Calculations on (CH3)3CN* release from Mo((CH3)3CN)2(N(CH3)2)2* to form Mo((CH3)3CN)(N(CH3)2)2* on Mo(321) bearing a coadsorbed Si layer of 5.4 atoms per nm² (surface cell area 1.67 nm²) with harmonic transition-state theory on RPBE//rev-vdW-DF2 (remark: may be too fast, as any rise to the separated fragments isn't counted) yield a log10 of the reaction probability per collision from the gas (300 °C) of -27.0.
With harmonic transition-state theory on rev-vdW-DF2, we obtain for the reaction HCOOH* → COOH* + H* on Rh(111) precovered with 1.9 (MeCp) per nm² (1.57 nm² cell) (remark: this method missed its lab check on clean surfaces' barriers; any barrier to entering the layer is left out) a log10 of the reaction probability per collision from the gas (300 °C, if the layer doesn't block it) of -1.4.
Calculations on the reaction Ru(cymene)(tmm)* → Ru(CH2C(CH)CH2)(cymene)* + H* on Ru(0001) precovered with 5.0 O per nm² (1.59 nm² cell, cymene: p-cymene, tmm: trimethylenemethane) with harmonic transition-state theory on optB88-vdW//rev-vdW-DF2 (remark: the same calculation in rev-vdW-DF2 missed its lab check on clean surfaces' barriers; the barrier may be too low, as DFT didn't follow the whole path; any barrier to entering the layer is left out; may be too fast, as any rise to the separated fragments isn't counted) yield a log10 of the reaction probability per collision from the gas (300 °C, if the layer doesn't block it) of 0.0.
With harmonic transition-state theory on optB88-vdW//rev-vdW-DF2, we obtain for the reaction NH3* → NH2* + H* on Ir(211) precovered with 1.6 (Cp) per nm² (1.82 nm² cell) (remark: the same calculation in rev-vdW-DF2 missed its lab check on clean surfaces' barriers; any barrier to entering the layer is left out) a log10 of the reaction probability per collision from the gas (300 °C, if the layer doesn't block it) of -0.3.
Calculations on the reaction TaI5* → TaI4* + I* on Si-terminated TaSi2(10-12) precovered with 6.5 CH3 per nm² (1.53 nm² cell) with harmonic transition-state theory on RPBE//rev-vdW-DF2 (remark: the surface itself rearranges; any barrier to entering the layer is left out; may be too fast, as any rise to the separated fragments isn't counted) yield a log10 of the reaction probability per collision from the gas (300 °C, if the layer doesn't block it) of -10.8.
Calculations on the SiH3N(CH3)2* → SiH2N(CH3)2* + H* step on Si-terminated t-MoSi2(112) at a C6H6 precoverage of 1.8 nm⁻² (surface cell area 1.65 nm²) with harmonic transition-state theory on RPBE//rev-vdW-DF2 (remark: the barrier may be too high, as the path starts above the reactants' lowest state; any barrier to entering the layer is left out; may be too fast, as any rise to the separated fragments isn't counted) yield a log10 of the reaction probability per collision from the gas (300 °C, if the layer doesn't block it) of -12.8.
With harmonic transition-state theory on optB88-vdW//rev-vdW-DF2, we obtain for the surface reaction SiH3CH3(a) → CH3(a) + SiH3(a) on Si-terminated CoSi2(111) with Cl preadsorbed at 9.9 atoms nm⁻² (surface cell area 1.12 nm²) (remark: the same calculation in rev-vdW-DF2 missed its lab check on clean surfaces' barriers; the layer has a lower arrangement that the search missed; the surface itself rearranges; may include a further rebuilding of the surface; no saddle, and the path may rise further) a log10 of the reaction probability per collision from the gas (300 °C, if the layer doesn't block it) of -27.0.
With harmonic transition-state theory on r²SCAN+rVV10//rev-vdW-DF2, we obtain for SiH4* → SiH3* + H* on W-precovered, Si-terminated tetragonal WSi2(112) (18.5 W/nm²) (surface cell area 1.24 nm²) (remark: the same calculation in rev-vdW-DF2 missed its lab check on clean surfaces' barriers; the surface itself rearranges; the layer rearranges into a higher form than its reference, and a lower one may exist; the layer is metastable; only an estimate, as no saddle converged) a log10 of the reaction probability per collision from the gas (300 °C) of 0.0.
Calculations on the surface step SiH3N(CH3)2(ads) → N(CH3)2(ads) + SiH3(ads) on Ni/Si-terminated NiSi(111) with a preadsorbed acac coverage of 1.9 nm⁻² (1.54 nm² cell, acac: acetylacetonate) with harmonic transition-state theory on r²SCAN+rVV10//rev-vdW-DF2 (remark: the same calculation in rev-vdW-DF2 missed its lab check on clean surfaces' barriers; no saddle, and the path may rise further; may be too fast, as any rise to the separated fragments isn't counted) yield a log10 of the reaction probability per collision from the gas (300 °C, if the layer doesn't block it) of -6.6.
Calculations on N(CH3)2 ligand loss, Al(N(CH3)2)3* → Al(N(CH3)2)2* + N(CH3)2*, on the Al-terminated RuAl(100) surface carrying 5.0 preadsorbed Cl atoms per nm² (surface cell area 1.61 nm²) with harmonic transition-state theory on rev-vdW-DF2 (remark: this method missed its lab check on clean surfaces' barriers; the layer rearranges into a higher form than its reference, and a lower one may exist; any barrier to entering the layer is left out; may be too fast, as any rise to the separated fragments isn't counted) yield a log10 of the reaction probability per collision from the gas (300 °C, if the layer doesn't block it) of 0.0.